formula & symmetry & functional & net magnetization [μ_B/atom] \\
\hline
monoclinic AlMoO$_2$(OH)$_2$ & P2$_1$ & r2SCAN+U & 0.00 \\
monoclinic MgSn(PO$_4$)$_2$ & C2/m & DFT (r2SCAN) & 0.00 \\